Within rev-vdW-DF2, Te-site Se (Se(Te)) (next to 3 Hg and 1 Zn) in HgZnTe₂ (No. 31) (1-in-16 replacement) (remark: doubtful: it includes the strain energy of another functional's geometry) is found to have a ΔE_sub of -0.03 eV.
The (10-10) surface of BaCaF2 (R-3m) (3.8 Å film) was studied in r2SCAN+SOC (remark: doubtful), where its work function equals 2.52 eV.
A neutral vacancy on the In sublattice (V(In)) (next to 4 In, 7 Mg and 1 Zn) in Mg₄ZnIn₅ (No. 2) (supercell of 30 atoms) was studied in hybrid DFT (HSE06), where its density of states within about 0.4 eV of the Fermi energy equals 0.342 states/eV per atom.
Within hybrid DFT (HSE06), a neutral vacancy on the Sn sublattice (V(Sn)) in NiSn₂ (No. 225) (24-atom cell, Ni-rich growth conditions) (remark: doubtful: it includes the strain energy of another functional's geometry) is found to have a defect formation enthalpy ΔH_f of 0.88 eV.